First-principles data

r2SCAN run on Cu Σ5 (001) twist GB (fcc) with Ag, substituting for Cu 1.1 Å from the boundary plane, one solute atom per 0.64 nm² (remark: this method missed its lab check) finished: solute segregation energy, referenced to a substitutional site in bulk Cu (negative values favour segregation) = -0.28 eV